{"compound": "interstitial Ge near the interface of HfO2/SiO2 on Si0.75Ge0.25(001) strained to Si", "system": "1.4 Å into the amorphous SiO2 from interface 4, the lower (001) face of Si0.75Ge0.25 against SiO2, bonded to 3 O at charge +2, bonded to 1 H + 1 O + 2 Si at charge 0", "method": "HSE06", "remark": "one site in one model; the defect moves or rebonds away from this site; not converged with the cell's size; its depth differs with its charge; this method missed its lab check", "effective correlation energy U (charge +1) [eV]": -2.07}
{"compound": "β-Si3N4(0001) with 6.0 Si–H bonds and 6.0 NH groups per nm²", "system": "recoil ejection of SiH from the surface, single-trajectory MD, 19.9 eV recoil of the whole SiH group along the outward surface normal, 3 Si-N bonds to the surface, Si 1.16 Å below the highest atom, 1.50 nm² cell, 0 K, departing fragment including ligands taken along by the kicked atoms and excluding any that broke off", "method": "r²SCAN molecular dynamics", "remark": "may be off, as the trajectory didn't conserve energy well", "force pulling the departing fragment back (at 225.44 fs) [eV/Å]": 2.19, "force pulling the departing fragment back (at 270.78 fs) [eV/Å]": -2.31, "force pulling the departing fragment back (at 409.26 fs) [eV/Å]": -3.61}
{"compound": "AlN", "system": "complex of an aluminum vacancy and a sulfur atom occupying a nitrogen lattice site (VAl–SN), charge 0, spin 1, about Cs symmetry, nucleus: S with 3 Al at 2.25 Å, part of the defect, 2.98 Å from the atom with the most spin", "method": "HSE06", "remark": "the isotropic part lacks core polarization", "principal ³³S hyperfine value (smallest in size) [MHz]": 22.3, "principal ³³S hyperfine value (middle in size) [MHz]": 24.7, "principal ³³S hyperfine value (largest in size) [MHz]": 33.0}
{"compound": "a single Sn adatom on Ir(111)", "method": "RPBE", "remark": "the same calculation in r2SCAN+rVV10 missed its lab check on barriers", "hopping diffusion barrier in the easiest direction [eV]": 0.106}
{"compound": "a C vacancy near the interface of SiO2 on 4H-SiC(11-20)", "system": "2.3 Å into the 4H-SiC from interface 1, at a site bonded to 4 Si", "method": "HSE06", "remark": "one site in one model; the carrier is trapped on other atoms nearby; involves a charge that breaks a bond of the interface's own; this method missed its lab check; includes rebonding", "vertical level above valence band of 4H-SiC (charge +2 to +1) [eV]": 1.61, "relaxation energy after the vertical transition (charge +2 to +1) [eV]": 1.36, "mass-weighted displacement ΔQ between the charge states (+2/+1) [amu^½ Å]": 10.8}
{"compound": "amorphous Al2O3 with a surface F coverage of 7.2 nm⁻²", "system": "etch step HCl(g) → Cl (on 1 Al) + H (on 1 O), with the surface's O-Al and O-Al parted (HCl splitting its H-Cl bond, starting over Al and O), cell area 1.11 nm²", "method": "r²SCAN+rVV10", "remark": "not checked against measurements; one patch of a glass that a learned potential made; the surface is metastable, as it has a lower form", "adsorption energy before reaction (negative if bound) [eV]": -0.68}
{"compound": "rearranged form of bare β-Ga2O3(010)", "system": "recoil ejection of O from the surface, kick 25° from the outward normal at a random open azimuth to the O atom, which has 2 O-Ga bonds to the surface and is outermost, 1.37 nm² cell at 0 K", "method": "PBEsol on r²SCAN geometries", "remark": "not checked against measurements", "frozen-atom removal energy (to take neutral O far away with every atom frozen) [eV]": 6.65}
{"compound": "H at the Σ7 (111) twist grain boundary in fcc Cu", "system": "0.86 solute atoms per nm²", "method": "RPBE", "remark": "the same calculation in r2SCAN missed its lab check", "segregation energy from its most stable site in bulk Cu (negative if bound) (most stable site) [eV]": -0.11}
{"compound": "the reaction Rh(CH2CHCH2)(CO)2* + O* → Rh(CH2CHCH2)(CO)* + CO2* on Rh(111) precovered with 7.9 O per nm²", "system": "1.01 nm² cell", "method": "harmonic transition-state theory on r²SCAN+rVV10//rev-vdW-DF2", "remark": "the same calculation in rev-vdW-DF2 missed its lab check on clean surfaces' barriers; the layer rearranges into a higher form than its reference, and a lower one may exist; the search may have missed a lower arrangement of the layer; the slab's lower magnetic state isn't used; may be too fast, as any rise to the separated fragments isn't counted", "log10 of the forward rate constant in s⁻¹ (200 °C, per site at unit coverages)": -2.5, "log10 of the forward rate constant in s⁻¹ (300 °C, per site at unit coverages)": 0.2, "log10 of the forward rate constant in s⁻¹ (400 °C, per site at unit coverages)": 2.1}
{"compound": "an O vacancy near the interface of orthorhombic Hf0.5Zr0.5O2(100) on amorphous SiO2", "system": "0.3 Å into the orthorhombic Hf0.5Zr0.5O2 from interface 2, total charge 0, reaction: the O vacancy + H2 → 2 H on its cations", "method": "RPBE", "remark": "one path at one site in one model; may include a change elsewhere in the stack; not checked against measurements", "forward barrier [eV]": 1.50, "reverse barrier [eV]": 1.19, "reaction energy (final less initial state) [eV]": 0.31}
{"compound": "V_As+O near the interface of Al2O3 and As-terminated GaAs(001)", "system": "0.7 Å below the upper Al2O3/As-terminated GaAs(001) interface (interface 1), in the GaAs", "method": "r2SCAN", "remark": "one site in one model; includes a wider rearrangement of the stack; the defect moves or rebonds away from this site; not checked against measurements", "passivation reaction energy (negative if exothermic) exchanging atoms with O2 molecules (Fermi level at mid-gap of GaAs) [eV]": -5.00, "passivation reaction energy (negative if exothermic) from H2O, releasing H2 (Fermi level at mid-gap of GaAs) [eV]": -2.52}
{"compound": "a-InGaO (In:Ga = 1:5)", "system": "O atom (bonded to 3 Ga; 3.16 Å from the defect) at an O vacancy holding one H (charge +1; as H on metal; the missing O was bonded to 3 Ga; nearest metals Ga at 2.0 Å, Ga at 2.1 Å, Ga at 2.2 Å, In at 3.5 Å and In at 3.7 Å)", "method": "LAK on r²SCAN geometries", "remark": "such values missed their lab check; a learned potential made the glass", "quadrupole coupling C_Q of ¹⁷O [MHz]": 5.19}